| formula | symmetry | functional | result |
|---|---|---|---|
| TaRu3 | I4/mmm | SCAN+rVV10 | calculated bandgap 0.00 eV |
| Ta4CN3 | Pm | HISS+SOC | density of electronic states g(E) within roughly 0.2 eV on either side of the Fermi level 0.327 states/eV per atom |